B2GP-PLYP-D3(BJ)//ωB97X-D3(BJ) predicts that gaseous YH2(OH) (name: dihydrido(hydroxo)yttrium) (remark: not checked against measurements) has a vertical ionization potential of 8.97 eV, an adiabatic ionisation potential (AIP) for forming the rearranged cation of 6.96 eV, an electron affinity at the fixed neutral geometry of 0.36 eV, an electron affinity (adiabatic) of 0.66 eV and a negative-ion vertical detachment energy of 0.80 eV.

r²SCAN-D4//ωB97X-D3(BJ) gives gaseous SiOF(OH) (name: fluoro(hydroxo)oxosilicon) (remark: not checked against measurements) a vertical ionization potential of 11.43 eV, an adiabatic ionization potential of 10.85 eV, an electron affinity at the fixed neutral geometry of 0.32 eV, an electron affinity (adiabatic) of 1.17 eV and a negative-ion vertical detachment energy of 2.38 eV.

PBE0-D3(BJ)//ωB97X-D3(BJ) gives gaseous Ta(OMe)3 (name: trimethoxotantalum) (remark: not checked against measurements) a vertical ionization potential of 5.70 eV and an adiabatic ionization potential of 5.62 eV.

PBE0-D3(BJ)//ωB97X-D3(BJ) predicts that gaseous W(CO)4(NCMe) (name: (acetonitrile)tetracarbonyltungsten) (remark: not checked against measurements) has a vertical ionization potential of 7.34 eV, an adiabatic ionization potential of 7.19 eV, an electron affinity at the fixed neutral geometry of 1.17 eV, an electron affinity (adiabatic) of 1.35 eV and a negative-ion vertical detachment energy of 1.55 eV.

CCSD(T)//ωB97X-D3(BJ) gives gaseous CH2F (name: fluoromethyl radical) (remark: not checked against measurements) a vertical ionization potential of 9.46 eV and a negative-ion vertical detachment energy of 0.99 eV.

B2GP-PLYP-D3(BJ)//ωB97X-D3(BJ) gives gaseous c-C5F10 (name: decafluorocyclopentane) a vertical ionization potential of 12.75 eV, an adiabatic ionization potential of 11.80 eV and an electron affinity (adiabatic) of 0.71 eV.

B2GP-PLYP-D3(BJ)//ωB97X-D3(BJ) gives gaseous SnBrI (name: bromoiodotin) (remark: not checked against measurements) a vertical ionization potential of 9.17 eV, an adiabatic ionization potential of 8.99 eV and an electron affinity (adiabatic) of 1.76 eV.

r²SCAN-D4//ωB97X-D3(BJ) gives gaseous TiCl3(OCH2CF3) (name: trichloro(2,2,2-trifluoroethoxo)titanium) (remark: not checked against measurements) a vertical ionization potential of 10.73 eV, an adiabatic ionisation potential (AIP) for forming the rearranged cation of 10.45 eV, an electron affinity at the fixed neutral geometry of 1.39 eV, an electron affinity (adiabatic) of 2.21 eV and a negative-ion vertical detachment energy of 2.70 eV.

PBE0-D3(BJ)//ωB97X-D3(BJ) predicts that gaseous NbI5 (name: niobium pentaiodide) (remark: not checked against measurements; includes a large, rough spin-orbit shift) has a vertical ionization potential of 8.36 eV.

PBE0-D3(BJ)//ωB97X-D3(BJ) predicts that gaseous TiCl4(NCMe) (name: (acetonitrile)tetrachlorotitanium) (remark: not checked against measurements) has a vertical ionization potential of 10.21 eV, an adiabatic ionization potential of 9.32 eV, an electron affinity at the fixed neutral geometry of 1.90 eV, an adiabatic EA with the anion optimized to a complex of weakly interacting fragments of 2.90 eV and a vertical detachment energy of the anion (weakly bound fragments) of 3.68 eV.

ωB97M-V//ωB97X-D3(BJ) predicts that gaseous GaMe2(NSi2H6) (name: (disilylamido)dimethylgallium) has a vertical ionization potential of 9.34 eV.

B2GP-PLYP-D3(BJ)//ωB97X-D3(BJ) gives gaseous TaPhF4 (name: tetrafluoro(phenyl)tantalum) (remark: not checked against measurements) a vertical ionization potential of 9.78 eV, an adiabatic ionization potential of 9.36 eV, an electron affinity at the fixed neutral geometry of 0.65 eV, an electron affinity (adiabatic) of 1.08 eV and a negative-ion vertical detachment energy of 1.46 eV.

r²SCAN-D4//ωB97X-D3(BJ) predicts that gaseous PtF5 (name: platinum pentafluoride) (remark: not checked against measurements) has a vertical ionization potential of 12.47 eV, an adiabatic ionization potential of 12.42 eV, an electron affinity at the fixed neutral geometry of 4.74 eV, an electron affinity (adiabatic) of 5.10 eV and a negative-ion vertical detachment energy of 5.27 eV.

PBE0-D3(BJ)//ωB97X-D3(BJ) predicts that gaseous CuCp(SMe2) (name: (cyclopentadienyl)(dimethyl sulfide)copper) (remark: not checked against measurements; the double hybrid and the other functionals disagree) has a vertical ionization potential of 6.86 eV and a vertical detachment energy of the anion (weakly bound fragments) of 2.68 eV.

ωB97M-V//ωB97X-D3(BJ) gives gaseous GeH3 (name: germyl radical) (remark: not checked against measurements) a vertical ionization potential of 8.66 eV, an adiabatic ionization potential of 7.90 eV, an electron affinity at the fixed neutral geometry of 1.01 eV, an electron affinity (adiabatic) of 1.63 eV and a negative-ion vertical detachment energy of 2.13 eV.

PBE0-D3(BJ)//ωB97X-D3(BJ) predicts that gaseous BEt2 (name: diethylboron) (remark: not checked against measurements) has a vertical ionization potential of 7.15 eV, an electron affinity at the fixed neutral geometry of -0.06 eV, an electron affinity (adiabatic) of 0.10 eV and a negative-ion vertical detachment energy of 0.31 eV.

CCSD(T)//ωB97X-D3(BJ) gives gaseous RhOF2 (name: difluorooxorhodium) (remark: not checked against measurements) a vertical ionization potential of 11.59 eV, an electron affinity at the fixed neutral geometry of 2.43 eV and an electron affinity (adiabatic) of 3.14 eV.

r²SCAN-D4//ωB97X-D3(BJ) gives gaseous Al(OEt)2 (name: diethoxoaluminium) (remark: not checked against measurements) a vertical ionization potential of 7.98 eV, an adiabatic ionisation potential (AIP) for forming the rearranged cation of 6.70 eV, an electron affinity at the fixed neutral geometry of 0.92 eV, an electron affinity (adiabatic) of 1.37 eV and a negative-ion vertical detachment energy of 1.75 eV.

ωB97M-V//ωB97X-D3(BJ) gives gaseous Al(NEt2)3 (name: tris(diethylamido)aluminium) a vertical ionization potential of 7.61 eV.

PBE0-D3(BJ)//ωB97X-D3(BJ) gives gaseous AlMe2(NEt2) (name: (diethylamido)dimethylaluminium) a vertical ionization potential of 7.79 eV.

ωB97M-V//ωB97X-D3(BJ) gives gaseous SiCpH3 (name: (cyclopentadienyl)silane) (remark: not checked against measurements) a vertical ionization potential of 8.47 eV and an adiabatic ionization potential of 8.14 eV.

r²SCAN-D4//ωB97X-D3(BJ) predicts that gaseous C5Me5H (name: pentamethylcyclopentadiene) (remark: this method's mean absolute error is over its lab check's limit) has a vertical ionization potential of 7.01 eV.

PBE0-D3(BJ)//ωB97X-D3(BJ) gives gaseous SiHBr (name: bromosilylene) a vertical ionization potential of 9.18 eV and an adiabatic ionization potential of 8.86 eV.

CCSD(T)//ωB97X-D3(BJ) predicts that gaseous PH(NHMe)2 (name: bis(methylamino)phosphine) (remark: not checked against measurements) has a vertical ionization potential of 8.70 eV and an adiabatic ionization potential of 7.71 eV.

ωB97M-V//ωB97X-D3(BJ) gives gaseous SiF2ClI (name: chlorodifluoroiodosilane) a vertical ionization potential of 10.45 eV and an adiabatic ionization potential of 10.04 eV.

r²SCAN-D4//ωB97X-D3(BJ) gives gaseous HfCl4(NHMe2) (name: tetrachloro(dimethylamine)hafnium) (remark: not checked against measurements) a vertical ionization potential of 10.07 eV, an adiabatic ionisation potential (AIP) for forming the cation as weakly bound fragments of 8.63 eV, an electron affinity at the fixed neutral geometry of 0.38 eV, an electron affinity (adiabatic) of 0.70 eV and a negative-ion vertical detachment energy of 1.51 eV.

PBE0-D3(BJ)//ωB97X-D3(BJ) predicts that gaseous HfCl(NH2)2 (name: diamidochlorohafnium) (remark: not checked against measurements) has a vertical ionization potential of 6.64 eV, an adiabatic ionization potential of 6.43 eV, an electron affinity at the fixed neutral geometry of 0.36 eV, an electron affinity (adiabatic) of 0.47 eV and a negative-ion vertical detachment energy of 0.60 eV.

r²SCAN-D4//ωB97X-D3(BJ) gives gaseous BH2(OiPr) (name: isopropoxyborane) (remark: not checked against measurements) a vertical ionization potential of 10.50 eV and an adiabatic ionization potential of 9.54 eV.

ωB97M-V//ωB97X-D3(BJ) gives gaseous LaBr2 (name: lanthanum dibromide) a vertical ionization potential of 5.95 eV.

B2GP-PLYP-D3(BJ)//ωB97X-D3(BJ) predicts that gaseous PbCl2 (name: lead dichloride) (remark: not checked against measurements) has a vertical ionization potential of 10.41 eV, an adiabatic ionization potential of 9.95 eV, an electron affinity at the fixed neutral geometry of 1.48 eV, an electron affinity (adiabatic) of 1.74 eV and a negative-ion vertical detachment energy of 1.90 eV.

r²SCAN-D4//ωB97X-D3(BJ) predicts that gaseous Co(CO)2(NO)(NH3) (name: amminedicarbonyl(nitrosyl)cobalt) (remark: not checked against measurements) has a vertical ionization potential of 7.55 eV and an adiabatic ionization potential of 7.39 eV.

B2GP-PLYP-D3(BJ)//ωB97X-D3(BJ) gives gaseous RuBr2 (name: ruthenium dibromide) (remark: not checked against measurements) a vertical ionization potential of 9.50 eV, an electron affinity at the fixed neutral geometry of 2.74 eV, an electron affinity (adiabatic) of 2.80 eV and a negative-ion vertical detachment energy of 2.86 eV.